DFT results

Formula, Symmetry, Case, Method, Remark, Result
CdAs2O6, P-31m, -, HSE06, -, computed Eg 3.95 eV
AlNi6Zr, #123, -, vdW-DF-cx, doubtful: it includes the strain energy of another functional's geometry, formation energy from the elements -0.47 eV/atom
Zn4BeSeTe4, #44, -, PBEsol, -, bulk modulus 54 GPa
Mg2C, #225, +3% biaxial (001) strain at constant perpendicular cell length, DD-r2SCANH, -, computed Eg^dir 2.050 eV
Cs2PoBr6, Fm-3m, -, r2SCAN, -, computed Eg 2.88 eV
Mg5CdS2Se4, P1, -, r2SCAN, without LO-TO splitting, highest-frequency Γ mode without LO–TO splitting 333 cm^-1
BiSn2Zn2P2As, #5, -, optB88-vdW, doubtful: it includes the strain energy of another functional's geometry, ΔH_mix relative to Zn2Sn2P3As (C2) and Zn2Sn2Bi3As (C2) 36.06 meV per atom
BiNaS2, #6, -, PBEsol, -, lowest Γ-point phonon frequency excluding acoustic modes (imaginary reported as negative) 33.87 cm^-1; directionally averaged lattice thermal conductivity κL at room temperature 2.295 W m-1 K-1; average lattice thermal conductivity of the isotopically pure crystal at room temperature 2.309 W m-1 K-1
W2ZrN3, #155, -, r2SCAN, -, formation energy from the elements -0.79 eV/atom
MgCaSe2, #123, -, PBE0, -, computed Eg 2.80 eV
FeZr3O, #221, -, BLYP, not the ground state; doubtful: it includes the strain energy of another functional's geometry, formation energy from the elements -0.98 eV/atom
Cr6PdPtN2, Fm-3m, +2.25% shear strain between [001] and [110], r2SCAN, doubtful: two programs disagree under PBEsol, electronic density of states near the Fermi level (within about 0.2 eV) 0.800 states/eV per atom; maximum atom-resolved spin moment 1.735 Bohr magnetons; E_strained − E_unstrained -69.42 meV per atom